Simulation summary

gas-phase dissociation Rh(acac)(cod) → Rh(cod) + acac, acac: acetylacetonato, cod: 1,5-cyclooctadiene / ωB97M-V//ωB97X-D3(BJ) (remark: not checked against measurements) / bond dissociation energy D_0 4.28 eV
gaseous PO2Br⁻, doublet, anion of: bromodioxophosphorus / ωB97X-D3(BJ) / zero-point energy correction 0.224 eV
MoF₆* + BH₂* → MoF₅* + BH₂F* on Mo(110) / harmonic transition-state theory on optB88-vdW//rev-vdW-DF2 (remark: the same calculation in rev-vdW-DF2 missed its lab check on barriers; an adsorbed state has a lower form, perhaps behind a barrier; the path may rise further; a lower minimum lies just before the saddle; only an estimate, as no saddle converged; further bonds break past the saddle) / log10 of the site-normalized forward rate constant in s⁻¹ at unit coverages, 200 °C 11.4 / log10 of the site-normalized forward rate constant in s⁻¹ at unit coverages, 300 °C 11.7 / log10 of the site-normalized forward rate constant in s⁻¹ at unit coverages, 400 °C 11.8
loss of one Cl atom from adsorbed SiCl₂N(CH₃)₂ to the surface, forming SiClN(CH₃)₂* and Cl*, on Si-terminated NiSi₂(111) / harmonic transition-state theory on r²SCAN+rVV10//rev-vdW-DF2 (remark: the same calculation in rev-vdW-DF2 missed its lab check on barriers) / log10 of the rate constant of the forward reaction in s⁻¹ at 200 °C 5.3 / log10 of the rate constant of the forward reaction in s⁻¹ at 300 °C 6.3 / log10 of the rate constant of the forward reaction in s⁻¹ at 400 °C 7.1 / log10 of the reverse rate constant in s⁻¹ at 300 °C, per site at unit coverages 3.9